DFT results

## cubic Ba2NiTeO6 [Fm-3m]
r2SCAN+U results
magnitude of CQ(O): 8.33 MHz
highest O NQR frequency: 2.50 MHz